First-principles data

Crystal, Symmetry, System, Method, Remark, Result
CuBaO2, "P4/mmm, tetragonal", "selenium incorporated on the oxygen sublattice, 1 in 16", r²SCAN, -, ΔE_sub 3.3 eV
GaTi5Sb2(101) slab, "I4/mcm, tetragonal", 4.6 Å film, GGA-PBEsol, -, DOS near EF (about ±0.2 eV) 1.426 states/eV per atom
LaCa4(11-20) slab, "R-3m, rhombohedral", 3.8 Å film, vdW-DF-C09, -, E_vac − EF 1.6 eV
rutile SnO2, -, "zirconium incorporated on the tin sublattice, 1 in 16", GGA-PBEsol, -, ΔE_sub -4.9 eV
Pt3Mg4, "R-3m, rhombohedral", -, GGA-PBEsol, -, atomic volume 17 A^3/atom
AuCaBaO2Cl, "P2/m, monoclinic", -, HISS, -, "isotropic aggregate VP 3.745 km/s; speed of sound (shear waves, polycrystal) 1.915 km/s; Debye characteristic temperature from elastic data 226.8 K"
D022 InPd3, -, -, optB88-vdW, "doubtful: the average over energy may be far from the value at the Fermi level itself, and can even change the other way", DOS near EF (about ±0.4 eV) 0.518 states/eV per atom
Si2GeSn, R3m, "C substituting for Sn (site 1 of 2), 1 in 8", vdW-DF2, doubtful: it includes the strain energy of another functional's geometry, ΔE_sub 1.8 eV
Zn2CdO3, "Cmc21, orthorhombic", -, CAM-B3LYP, -, computed bandgap energy 5.0 eV
YFeB, P4/nmm, "(100) surface, 8.8 Å film", GGA-PBEsol, -, E_vac − EF 3.8 eV
GeSi7, "C2/m, monoclinic", "neutral silicon monovacancy (site 1 of 7), 48-atom cell, Ge-rich", HSE06, doubtful: it includes the strain energy of another functional's geometry, defect formation energy 4.4 eV
CsCOF3, "P21/c, monoclinic", "nitrogen incorporated on the oxygen sublattice, 1 in 4", r²SCAN, -, computed HOMO-LUMO energy gap ΔEHL 1.674 eV
VTa7C8, "P-1, triclinic", "nitrogen incorporated on the carbon sublattice (site 4 of 4), 1 in 16", r²SCAN, -, a-axis lattice constant 3.138 Å; cell parameter along the b axis 5.425 Å; unit-cell edge length c 10.38 Å; mean distance between the dopant and its 6 nearest neighbours 2.282 Å; ΔV/V (per-atom volumes) -0.026 %
WAs2, C2/m, "Te substituting for As (6-fold site), 1 in 24", HSE06, doubtful: it includes the strain energy of another functional's geometry, ΔE_sub 1.6 eV
V2WMo2, R-3m, "(0001) surface, 8.9 Å film", MS-B86bl, -, DOS near EF (about ±0.2 eV) 0.916 states/eV per atom
Zn3CdSe3Te, "Imm2, orthorhombic", -, PET-OMat-S (machine-learned potential), -, atomic volume 27 A^3/atom
In2AuCa(001) slab, "Cmcm, orthorhombic", 11.3 Å film, HSE06, -, E_vac − EF 4.1 eV
TlRbI2(10-10) slab, "R-3m, rhombohedral", 4.3 Å film, GGA-PBEsol, -, surface energy γ 0.2 J m-2
Ir3Cr(311) slab, "Pm-3m, cubic", 5.7 Å film, GGA-PBEsol, -, magnetic moment 0.5 μB/atom
RhSb3Se4S4, "C2/m, monoclinic", -, HSE06+D3(BJ), doubtful: it includes the strain energy of another functional's geometry, mixing energy relative to RhSb3S8 and RhSb3Se8 in the R-3m structure 5.190 meV/atom
Hf3Ni4Ge2Si2, Immm, -, GGA-PBEsol, -, computed bandgap energy 0.0 eV
SnPb4S5, "C2/m, monoclinic", -, LDA, -, computed HOMO-LUMO energy gap ΔEHL 0.000 eV
BiSeBr, -, "neutral Br vacancy in a sheet, 36-atom cell, from the pure elements", r²SCAN+rVV10, doubtful: it includes the strain energy of another functional's geometry, defect formation energy 2.4 eV
RhCoZnAl, F-43m, "(110) surface, 8.2 Å film", PBEsol+DMFT, -, maximum long-time d-shell magnetic moment in the paramagnetic phase 1.070 μB; largest instantaneous d-shell moment m_inst 1.571 μB; quasiparticle mass enhancement 1/Z 3.043
TiBaS4(001) slab, "C2/c, monoclinic", 8.3 Å film, GGA-PBEsol, -, surface energy γ 0.3 J m-2
Hf4IrPd, P4/mcc, "Ni substituting for Pd, 1 in 4", r²SCAN, -, ΔE_sub 0.5 eV
SnAlTi2, "P4/mmm, tetragonal", "neutral native aluminum interstitial, 32-atom cell, from the pure elements", LDA, doubtful: it includes the strain energy of another functional's geometry, defect formation energy 2.1 eV
Y5SnTe4, I4/m, "neutral Y-on-Te antisite, 30-atom cell", GGA-PBEsol, -, DOS near EF (about ±0.4 eV) 0.526 states/eV per atom
Au2Rb2SeTe(010) slab, "Amm2, orthorhombic", 10.5 Å film, HSE06, "doubtful: the cells may differ in a second way, such as a distortion that only some of them made, so their differences needn't come from the stated change", ionization potential (IP) 4.7 eV
Zn2BaSb2, "I4/mmm, tetragonal", "silicon incorporated on the antimony sublattice, 1 in 10", HSE06, -, DOS near EF (about ±0.4 eV) 0.220 states/eV per atom
Sn3NiIr2Sc3, "P31m, trigonal", "neutral tin monovacancy, 27-atom cell, from the pure elements", r²SCAN, -, defect formation energy 2.7 eV
WFr2F6, "Fm-3m, cubic", "neutral native francium interstitial, 36-atom cell", r²SCAN, "doubtful: the average over energy may be far from the value at the Fermi level itself, and can even change the other way", DOS near EF (about ±0.4 eV) 0.907 states/eV per atom